According to PBEsol, Sc2TiZn6 (space group P6/mmm) has a volume of 16 Å³/atom.
At the r²SCAN level, a Cd dopant on a Pd site (Cd_Pd) in PdAuAgIn (space group #119) (12.5% Cd substitution) shows a density of states within about 0.4 eV of the Fermi level of 0.328 states/eV per atom.
According to vdW-DF2, the (110) face of Mg2PtSn (space group #123) (film 8.9 angstroms in thickness) has a work function of 4.3 eV.
At the r²SCAN level, an In dopant on a Si site (In_Si) in Zr3SiN (space group #63) (site fraction 1/6) shows a density of states within about 0.4 eV of the Fermi level of 0.470 states/eV per atom.
At the rVV10 level, a two-dimensional structure of TaMo2Se6 (space group #8) (thickness of 2 layers) shows a work function of 5.5 eV.
At the r2SCAN+rVV10 level, a neutral Ta vacancy (V_Ta) in TaNiSi (space group #189) (cell size N_atoms = 27) shows a density of states within about 0.4 eV of the Fermi level of 0.538 states/eV per atom.
According to PBEsol, Y3C (space group #71) (remark: doubtful: it relaxed to a cell whose proportions differ from the given one's by over 8%) has a volume of 25 Å³/atom.
According to AM05, a neutral Ga vacancy (V_Ga) (site 4 of 4) in Ga2AlAsSb2 (space group #6) (24-atom supercell, referenced to the pure elements) (remark: doubtful: it includes the strain energy of another functional's geometry) has a formation energy of 2.2 eV.